Calculated properties

tetragonal Ag4Ba5Mg [No. 123] / r²SCAN / electric field gradient (EFG) V_zz at magnesium nuclei: -0.12 ×10²¹ V/m² / EFG asymmetry (Mg): 0.00 / Mg quadrupolar coupling magnitude: 0.580 MHz / maximum magnesium nuclear quadrupole resonance (NQR) frequency: 0.174 MHz
KBa4B3N6 [Im-3m] / r²SCAN / electric field gradient (EFG) V_zz at potassium nuclei: 0.00 ×10²¹ V/m² / electric field gradient (EFG) V_zz at barium nuclei: -6.76 ×10²¹ V/m² / EFG asymmetry (Ba): 0.00 / Ba quadrupolar coupling magnitude: 38.5 MHz / maximum barium nuclear quadrupole resonance (NQR) frequency: 19.3 MHz / electric field gradient (EFG) V_zz at boron nuclei: -3.55 ×10²¹ V/m²
Ag2Zn2Al3 [C2/m] / r²SCAN / electric field gradient (EFG) V_zz at silver nuclei: 1.89 ×10²¹ V/m² / EFG asymmetry (Ag): 0.17 / electric field gradient (EFG) V_zz at zinc nuclei: -2.68 ×10²¹ V/m² / EFG asymmetry (Zn): 0.83 / Zn quadrupolar coupling magnitude: 7.90 MHz / maximum zinc nuclear quadrupole resonance (NQR) frequency: 2.15 MHz
Zr7Sn [Fm-3m] / r²SCAN / electric field gradient (EFG) V_zz at tin nuclei: 0.00 ×10²¹ V/m²
tetragonal Ba5I4Zn [No. 87] / r2SCAN+rVV10 / electric field gradient (EFG) V_zz at zinc nuclei: -3.46 ×10²¹ V/m² / EFG asymmetry (Zn): 0.38 / Zn quadrupolar coupling magnitude: 10.2 MHz / maximum zinc nuclear quadrupole resonance (NQR) frequency: 2.98 MHz / electric field gradient (EFG) V_zz at iodine nuclei: -2.67 ×10²¹ V/m² / EFG asymmetry (I): 0.83
orthorhombic Pd8Sb2Sc [No. 71] / r²SCAN / electric field gradient (EFG) V_zz at scandium nuclei: 0.12 ×10²¹ V/m² / EFG asymmetry (Sc): 0.15 / Sc quadrupolar coupling magnitude: 0.663 MHz / maximum scandium nuclear quadrupole resonance (NQR) frequency: 0.142 MHz / electric field gradient (EFG) V_zz at antimony nuclei: 4.15 ×10²¹ V/m² / EFG asymmetry (Sb): 0.68
tetragonal F8Mn2Zr [No. 82] / r2SCAN+U / electric field gradient (EFG) V_zz at manganese nuclei: 3.06 ×10²¹ V/m² / EFG asymmetry (Mn): 0.42 / Mn quadrupolar coupling magnitude: 24.4 MHz / maximum manganese nuclear quadrupole resonance (NQR) frequency: 7.10 MHz / electric field gradient (EFG) V_zz at zirconium nuclei: 7.28 ×10²¹ V/m² / EFG asymmetry (Zr): 0.00
monoclinic LaN4Y3 [No. 13] / r²SCAN / electric field gradient (EFG) V_zz at lanthanum nuclei: 3.54 ×10²¹ V/m² / EFG asymmetry (La): 0.10 / La quadrupolar coupling magnitude: 17.6 MHz / maximum lanthanum nuclear quadrupole resonance (NQR) frequency: 3.77 MHz
orthorhombic AgBiPdSe3 [No. 19] / r2SCAN+rVV10 / electric field gradient (EFG) V_zz at silver nuclei: -5.05 ×10²¹ V/m² / EFG asymmetry (Ag): 0.69 / electric field gradient (EFG) V_zz at bismuth nuclei: -18.5 ×10²¹ V/m² / EFG asymmetry (Bi): 0.81 / Bi quadrupolar coupling magnitude: 189 MHz / maximum bismuth nuclear quadrupole resonance (NQR) frequency: 29.8 MHz
CuCo2Se4 [C2/m] / r²SCAN / electric field gradient (EFG) V_zz at copper nuclei: -2.42 ×10²¹ V/m² / EFG asymmetry (Cu): 0.61 / Cu quadrupolar coupling magnitude: 12.9 MHz / maximum copper nuclear quadrupole resonance (NQR) frequency: 6.84 MHz / electric field gradient (EFG) V_zz at cobalt nuclei: 1.45 ×10²¹ V/m² / EFG asymmetry (Co): 0.50
orthorhombic BaInSn6 [No. 38] / r²SCAN / electric field gradient (EFG) V_zz at barium nuclei: -2.69 ×10²¹ V/m² / EFG asymmetry (Ba): 0.27 / Ba quadrupolar coupling magnitude: 15.4 MHz / maximum barium nuclear quadrupole resonance (NQR) frequency: 7.77 MHz / electric field gradient (EFG) V_zz at indium nuclei: -4.44 ×10²¹ V/m² / EFG asymmetry (In): 0.69
hexagonal Ge2LaNi3 [No. 194] / r²SCAN / electric field gradient (EFG) V_zz at lanthanum nuclei: -4.98 ×10²¹ V/m² / EFG asymmetry (La): 0.00 / La quadrupolar coupling magnitude: 24.8 MHz / maximum lanthanum nuclear quadrupole resonance (NQR) frequency: 5.32 MHz